GGA-PBEsol gives monoclinic ordered AlAs<sub>0.5</sub>Sb<sub>0.5</sub> [C2/m, no. 12] an a-axis lattice constant of 6.520 Å, a b-axis length of 3.812 Å and a length of lattice vector c of 6.963 Å. GGA-PBEsol predicts that monoclinic Sc<sub>10</sub>SbAs<sub>7</sub>Se<sub>2</sub> [Pm, no. 6] has a formation energy per atom of -1.45 eV per atom. PET-OMat-S (machine-learned potential) predicts that monoclinic Ag<sub>4</sub>TeSe<sub>3</sub>S<sub>2</sub> [Cm, no. 8] has a K<sub>0</sub> of 44 GPa. GGA-PBEsol predicts that Ni substituting for Ge in Sc3GeTe2 [C2/c] (1 in 6) (remark: doubtful) has a substitutional energy of 2.03 eV. r2SCAN+D3(BJ)-ATM predicts that Ti2Mo6CN3 [C2] has a density of electronic states g(E) within roughly 0.4 eV on either side of the Fermi level of 0.441 states/eV per atom. GGA-PBEsol gives the (100) surface of ZrFe4Si2 [P42/mnm] (10.3 Å film) a net magnetic moment μ of 0.58 μB per atom. MACE-MPA-0 (machine-learned potential) predicts that a zinc substitutional on gallium in orthorhombic SnGaAuZr [Pmmm, no. 47] (1 in every 8 substituted) has a substitutional energy of 0.19 eV. HSE06 predicts that the (001) face of tetragonal SnCuPd [I4/mmm, no. 139] (13.5 Å thin film) has a calculated band gap of 0.00 eV. r²SCAN predicts that the (100) face of orthorhombic WZrSi [Pnma, no. 62] (10.4 Å thin film) has a surface formation energy of 3.25 J/m². HSE06 predicts that tetragonal InPdTiMg [P4mm, no. 99] has a density of electronic states g(E) within roughly 0.4 eV on either side of the Fermi level of 0.488 states/eV per atom, a polycrystalline shear modulus in the Voigt-Reuss-Hill approximation of 37.05 GPa, a Young's modulus (Voigt–Reuss–Hill average) of 96.61 GPa, an elastic stiffness constant C<sub>11</sub> of 120.5 GPa, an elastic stiffness constant C<sub>12</sub> of 62.05 GPa and an elastic stiffness constant C<sub>13</sub> of 68.47 GPa. sX-LDA gives monoclinic Ag<sub>6</sub>Sc<sub>2</sub>As<sub>4</sub>O<sub>15</sub>N [Cm, no. 8] a calculated widest gap in the density of states around E<sub>F</sub> of 2.307 eV, a calculated energy gap between occupied and unoccupied states of 2.307 eV and a maximum site-projected spin moment of 0.717 μ_B. r²SCAN predicts that cubic IrRuMgGe [F-43m, no. 216] has a cell volume per atom of 13.9 Å3/atom.